Computed values

With r2SCAN+rVV10, we obtain for LiTlPo (space group Pnma) an E of 31 GPa.
Calculations on intermetallic K₂PtBi₂ (space group Cmcm) with r2SCAN+rVV10 yield an E of 25 GPa.
With r2SCAN+rVV10, we obtain for Cd13Sb10 (space group P-1) an E of 56 GPa.